Formula	System	Functional	Remark	Result
a-Ga-Zn-O (cation ratio Ga:Zn = 5:1)	Ga atom (bonded to 5 O; 3.57 Å from the defect) at an O vacancy holding one H (charge -1; as H on metal; the missing O was bonded to 2 Ga and 1 Zn; nearest metals Ga at 1.6 Å, Ga at 1.6 Å, Zn at 2.3 Å, Ga at 2.9 Å and Ga at 3.1 Å)	HSE06 on r2SCAN geometries	such values missed their lab check; a learned potential made the glass; metals trap two of the electrons; the sign means little, as η is near 1	quadrupole coupling C_Q of ⁷¹Ga 11.5 MHz
amorphous InGaZnO_x (In/Ga/Zn molar ratio 1/4/1)	Ga atom (bonded to 5 O; 2.49 Å from the defect) at interstitial H (charge -1; as a hydroxyl; nearest metals Ga at 2.4 Å, Ga at 2.5 Å, Ga at 2.6 Å, Ga at 3.0 Å and In at 3.1 Å)	r²SCAN	such values missed their lab check; a learned potential made the glass; metals trap two of the electrons, and in HSE06 such forms are almost never as stable as charge +1	quadrupole coupling C_Q of ⁷¹Ga 14.4 MHz; field-gradient asymmetry η 0.70
a-In-Ga-O (cation ratio In:Ga = 1:5)	Ga atom (bonded to 4 O at 1.81 to 1.86 Å), defect-free, quenched sample 6	HSE06 on r2SCAN geometries	such values missed their lab check; a learned potential made the glass	quadrupole coupling C_Q of ⁷¹Ga -17.6 MHz
a-Ga-Zn-O (cation ratio Ga:Zn = 2:1)	Ga atom (bonded to 4 O; 2.71 Å from the defect) at an O vacancy holding one H (charge +1; as H on metal; the missing O was bonded to 2 Ga and 1 Zn; nearest metals Ga at 1.8 Å, Zn at 2.1 Å, Ga at 2.7 Å, Ga at 3.6 Å and Ga at 3.6 Å)	HSE06 on r2SCAN geometries	such values missed their lab check; a learned potential made the glass	quadrupole coupling C_Q of ⁷¹Ga -14.0 MHz
amorphous InGaZnO_x (In/Ga/Zn molar ratio 3/2/1)	Ga atom (bonded to 4 O; 3.93 Å from the defect) at interstitial H (charge -1; as a hydroxyl; nearest metals Ga at 2.3 Å, Zn at 2.6 Å, In at 2.7 Å, Ga at 2.7 Å and Ga at 3.0 Å)	HSE06 on r2SCAN geometries	such values missed their lab check; a learned potential made the glass; it may ionize in a larger cell; metals trap two of the electrons, and in HSE06 such forms are almost never as stable as charge +1	quadrupole coupling C_Q of ⁷¹Ga -17.5 MHz
amorphous Ga-Zn oxide (Ga:Zn = 1:1)	Ga atom (bonded to 4 O; 3.07 Å from the defect) at interstitial H (charge -1; as H on metal; nearest metals Zn at 1.6 Å, Zn at 1.8 Å, Ga at 3.1 Å, Ga at 3.1 Å and Zn at 3.3 Å)	HSE06 on r2SCAN geometries	such values missed their lab check; a learned potential made the glass; usually not the lowest form at this charge; the sign means little, as η is near 1	quadrupole coupling C_Q of ⁷¹Ga 16.1 MHz